[PBEsol] Sc5B2N7 (C2/m): mean B-site bond distance (CN = 6) = 2.116 angstrom
[PBE] Sc2InBN4 (P2/m): mean B-site bond distance (CN = 6) = 2.607 angstrom
[PBEsol] GaInB2N4 (P2/m): mean B-site bond distance (CN = 6) = 2.492 angstrom
[PBEsol] ordered Ta1.6Nb0.4B (C2/m): mean B-site bond distance (CN = 6) = 2.239 angstrom
[r2SCAN] Ta6WB7 (tantalum tungsten boride) (C2/m): mean B-site bond distance (CN = 6) = 2.283 angstrom